At the DFT-PBEsol level, B1 InAs shows a density of states within about 0.2 eV of the Fermi level of 0.558 states/eV per atom, a mean Fermi velocity of 8.481 10⁵ m/s, a shear modulus (Hill average) of 29.75 GPa, a Young's modulus (Hill average) of 78.55 GPa, an elastic constant C11 of 152.5 GPa and an elastic constant C12 of 32.88 GPa. When InAs (F-43m) is measured, the shear modulus is 28 GPa and the Young's modulus is 74 GPa. According to DFT-PBE, ordered Hf0.5Ti0.5N (P-6m2) (constrained to the HfZrN2 lattice) has a density of states within about 0.2 eV of the Fermi level of 0.328 states/eV per atom. At the DFT-PBE level, LiNa2S3 (Amm2) (under 3 GPa) shows a theoretical smallest direct gap of 1.639 eV. At the CHGNet 0.3.0 (machine-learned potential) level, ordered Ga0.125Al0.875N (Cm) shows a volume of 10.7 Å³ per atom. At the PET-MAD-S 1.6 (machine-learned potential) level, a two-dimensional structure of NbSe2 shows a mean in-plane Young's modulus of the sheet of 54.23 N/m. At the DFT-PBEsol level, ordered Sn0.25Ge0.25Si0.5O2 (Imm2) shows a mean electron mass of 0.30 electron masses. According to DFT-PBEsol, GeSi2O6 (C2) (under uniaxial strain of +1.2% in the [001] direction) has a lattice constant a of 8.628 Å, a lattice constant b of 4.917 Å, a lattice constant c of 5.571 Å, a density of 3.159 g/cm³, a mean distance to the nearest neighbour of 1.639 Å and a shortest distance from Si to its first shell of neighbours of 1.623 Å. At the HSE06@PBE level, Al2GaBAs4 (P-42m) (+1.2% biaxial strain in the (001) plane) shows a theoretical band gap of 1.05 eV.